Simulation summary

At the MACE-MPA-0 (machine-learned potential) level, ZrNa$_{2}$K$_{2}$S$_{3}$Se in Cm, #8 shows an energy of formation of -1.30 eV per atom. At the HSE06 level, the lithium silver chloride Li$_{4}$AgCl$_{5}$ in R-3m, #166 shows an energy of formation of -1.66 eV per atom. At the HSE06 level, the Sr-La compound SrLa in P-6m2, #187 (remark: doubtful: it includes the strain energy of another functional's geometry) shows an energy of formation of 0.16 eV per atom. According to PET-OMAD-S (machine-learned potential), HfN in P63/mmc has an energy of formation of -1.91 eV per atom. In experiments on HfN (B1, Fm-3m), the formation enthalpy is -88.2 kcal/mol, or -1.91 eV/atom (298 K). At the MACE-MPA-0 (machine-learned potential) level, Ta2NbIn in P4/mmm shows an energy of formation of 0.06 eV per atom. At the PBEsol level, the Pt-Cd-In compound Pt$_{9}$CdIn$_{2}$ in P-3m1, #164 shows an energy of formation of -0.31 eV per atom. At the LDA level, the strontium yttrium silver selenide SrYAgSe$_{3}$ in Cmcm, #63 shows an energy of formation of -1.56 eV per atom. According to PET-MAD-S 1.6 (machine-learned potential), Cu$_{2}$GeS$_{3}$ in Cmc2$_{1}$, #36 has an energy of formation of -0.43 eV per atom. In experiments on Cu2GeS3 (Cc), the formation enthalpy is -213.7 kJ/mol (298 K, EMF).